First-principles data

Task: estimate the HISS + transition-state theory with a kT/h prefactor result for a near-interface Si dangling bond backed by three O, SiO$_{2}$ on Si$_{0.75}$Ge$_{0.25}$(001) strained to Si (3.6 Å into the amorphous SiO2 from interface 2, total charge +1, reaction: Si-H → bare Si + H on a nearby anion) (remark: one path at one site in one model; a carrier stays in the bands, so the reacting atoms have another charge; the same calculation in HSE06 missed its lab check).
Answer: log10(k$_{f}$/s⁻¹) with zero-point energy correction at 125 °C -37.7, log10(k$_{f}$/s⁻¹) with zero-point energy correction at 400 °C -16.8, base-10 logarithm of the reverse rate constant (s⁻¹) including zero-point energy at 125 °C -2.1 and base-10 logarithm of the reverse rate constant (s⁻¹) including zero-point energy at 400 °C 4.3